Computed values

Calculations on CoTe2 in P-3m1 with r2SCAN+rVV10 yield a net spin moment of 0.00 Bohr magnetons per atom.
Calculations on Fe4Co5Ge3 in Imm2 with r2SCAN yield a net spin moment of 1.42 Bohr magnetons per atom.
Calculations on VMnBaF6 in F-43m, no. 216 with PBE yield a net spin moment of 0.22 Bohr magnetons per atom.
With PBEsol, we obtain for CdHg2Tl2Te4 in C2, no. 5 a net spin moment of 0.00 Bohr magnetons per atom.
Calculations on Fe2Sr3TeO9 in P-3m1, no. 164 with r2SCAN+U yield a net spin moment of 0.00 Bohr magnetons per atom.
Calculations on RhTaP in Pnma, no. 62 with r2SCAN yield a net spin moment of 0.00 Bohr magnetons per atom.
Calculations on InBiCs2F6 in C2/m, no. 12 with r2SCAN yield a net spin moment of 0.00 Bohr magnetons per atom.
With r2SCAN+rVV10, we obtain for SnBrF in Pnma a net spin moment of 0.00 Bohr magnetons per atom.
With r2SCAN+rVV10, we obtain for In2CrTe4 in C2 (remark: the magnetic order is undecided) a net spin moment of 0.00 Bohr magnetons per atom.
With r2SCAN, we obtain for CaZrF6 in P21/m a net spin moment of 0.00 Bohr magnetons per atom.
Calculations on Sillén-type BaBiO2Br in Cmcm with vdW-DF3-opt2 yield a net spin moment of 0.00 Bohr magnetons per atom.
Calculations on barium digermanide in P-3m1, no. 164 with r2SCAN yield a net spin moment of 0.00 Bohr magnetons per atom.
Calculations on AlMnPt2 in Fm-3m, no. 225 with r2SCAN (remark: the magnetic order is undecided) yield a net spin moment of 0.00 Bohr magnetons per atom.
With r2SCAN, we obtain for Bi2Mg5EuSb2 in P-3m1, no. 164 a net spin moment of 0.70 Bohr magnetons per atom.
With PBE, we obtain for V2SrCs4O8 in R-3m, no. 166 a net spin moment of 0.00 Bohr magnetons per atom.
With PBE, we obtain for Sc2GdLaO6 in Pmn21, no. 31 a net spin moment of 0.70 Bohr magnetons per atom.
Calculations on MgB2C2 in P-3m1, no. 164 with r2SCAN yield a net spin moment of 0.00 Bohr magnetons per atom.
With r2SCAN, we obtain for Bi2Tl3HgNa2 in Cmmm, no. 65 a net spin moment of 0.00 Bohr magnetons per atom.
Calculations on Sc2CsF7 in P4/mmm, no. 123 with r2SCAN yield a net spin moment of 0.00 Bohr magnetons per atom.
With r2SCAN, we obtain for Ir2Ba2Li2O9 in C2, no. 5 a net spin moment of 0.00 Bohr magnetons per atom.
Calculations on MnLiSbSe4 in I-4, no. 82 with r2SCAN yield a net spin moment of 0.00 Bohr magnetons per atom.
Calculations on indium triphosphide in R-3m, no. 166 with PBE yield a net spin moment of 0.00 Bohr magnetons per atom.
With r2SCAN, we obtain for Mn3Mo2Si in P63/mmc, no. 194 a net spin moment of 0.00 Bohr magnetons per atom.
Calculations on lithium metaborate in R3, no. 146 with r2SCANh yield a net spin moment of 0.00 Bohr magnetons per atom.